Within PBEsol on r2SCAN geometries, dissolved Y in RhAl (Pm-3m) (rich limits set by the pure elements or spontaneous vacancies, ignoring other compounds) (remark: the same calculation in r2SCAN missed its lab check; may not be converged with the cell's size; this route is in doubt) is found to have a Q (V_Rh mechanism, equilibrium, Rh-rich, from the most stable site) of 9.79 eV and an equilibrium Ea for Rh-vacancy-assisted diffusion from the ground-state site, Al-rich of 3.99 eV.